Computed values

Task: estimate the PET-MAD-S 1.6 (machine-learned potential) result for a neutral Se-site vacancy (site 5 of 8) in ordered Hg0.125Zn0.875Se (Pm) (32-atom host supercell, chemical potentials taken from the elemental phases).
Answer: ΔEf 2.40 eV

Q: What does r²SCAN give for a neutral Ta-site vacancy in GaTa6Sb (Pm-3) (32-atom host supercell, chemical potentials taken from the elemental phases)?
A: The ΔEf is 2.09 eV.